According to r2SCAN meta-GGA, a (110) slab of triclinic CuV2O6 (space group #2) (6.4 Å film) has a highest spin moment of any atom of 0.660 μ_B.